- h-boron nitride in P6_3/mmc, defect pair of antisite boron on the nitrogen sublattice and oxygen substituting for nitrogen, at the measured lattice, charge 0, spin 1/2, about C1 symmetry, nucleus: N with 3 B at 1.44 to 1.45 Å, 3.25 Å from the atom with the most spin: PBEsol on HSE06 geometries isotropic ¹⁴N hfcc 3.04 MHz, ¹⁴N anisotropic hyperfine constant b (A∥ = a + 2b) 0.84 MHz, quadrupolar coupling constant C_Q for nitrogen-14 0.14 MHz, net unpaired spin inside the atomic Voronoi polyhedron 0.018 electrons
- wurtzite AlN in P63mc, Zr on Al's site next to a vacancy of N, charge -1, spin 1/2, about Cs symmetry, nucleus: N with 4 Al at 1.88 to 1.92 Å, 4.12 Å from the atom with the most spin, mean of 2 alike: DD-PBE0 on HSE06 geometries isotropic ¹⁴N hfcc 3.12 MHz, ¹⁴N anisotropic hyperfine constant b (A∥ = a + 2b) 0.58 MHz, quadrupolar coupling constant C_Q for nitrogen-14 -0.13 MHz, net unpaired spin inside the atomic Voronoi polyhedron 0.011 electrons
- wurtzite GaN in P63mc, Mn on Ga's site next to Zn on Ga's site, charge -1, spin 2, about Cs symmetry, nucleus: N with 1 Mn at 1.89 Å, 2 Ga at 1.91 Å and 1 Zn at 2.09 Å, 1.89 Å from the atom with the most spin: PBEsol on HSE06 geometries isotropic ¹⁴N hfcc 0.31 MHz, ¹⁴N anisotropic hyperfine constant b (A∥ = a + 2b) -1.39 MHz, net unpaired spin inside the atomic Voronoi polyhedron 0.015 electrons
- sinoite (disilicon dinitride oxide), defect pair of antisite nitrogen on the oxygen sublattice and antisite nitrogen on the oxygen sublattice, charge +1, spin 1/2, about Cs symmetry, nucleus: N with 1 N at 1.37 Å and 2 Si at 1.84 Å, part of the defect, 1.37 Å from the atom with the most spin: HSE06 isotropic ¹⁴N hfcc 17.8 MHz, ¹⁴N anisotropic hyperfine constant b (A∥ = a + 2b) 21.4 MHz, quadrupolar coupling constant C_Q for nitrogen-14 3.76 MHz, EFG asymmetry parameter η 0.11, net unpaired spin inside the atomic Voronoi polyhedron 0.401 electrons, local s-channel spin population (PAW-sphere projection) 0.011 electrons